First-principles data

Formula  Space group  System  Theory  b* value  CIE 1976 a,b chroma  Solar-weighted absorptance of a planar surface [%]  Visible light transmittance of a film 10 nm thick [%]  Width of the hyperbolic energy window [eV]  Reflectance contrast between polarisations at 633 nm [points]
Ca4ZrPt2Ag2  I4/mmm, #139  wavelength: 633, thickness: 10  PBEsol  10  11  36  47  0.00  11